With DFT-r2SCAN, we obtain for Ba2CaPdO6 (Fm-3m, no. 225) a plasma energy ħω_p of 1.34 eV, a root-mean-square Fermi velocity of 1.15 ×10⁵ m/s, a ρλ of 34.0 ×10⁻¹⁶ Ω m² and a transport spin polarization of -100 %.
With r2SCAN+rVV10, we obtain for Ba3Pb2Cl10 (R-3m) a formation enthalpy of -2.38 eV per atom.
With r2SCAN+rVV10, we obtain for Ca2InBr5 (Cmcm, no. 63) a cell volume per atom of 33.0 A^3/atom.
With r2SCAN+rVV10, we obtain for TlYMgCl6 (P-31c, no. 163) a cell volume per atom of 29.2 A^3/atom.